| Formula | Symmetry | System | Functional | Remark | Result |
|---|---|---|---|---|---|
| Ca2Ag3AuSi2S8 | P2 | - | SCAN+rVV10 | doubtful: it includes the strain energy of another functional's geometry | formation energy from the elements -1.0 eV per atom |
| Ta3Ru | Fm-3m | (110) surface, 6.8 Å film | r²SCAN | - | density of states within about 0.2 eV of the Fermi energy 0.985 states/eV per atom |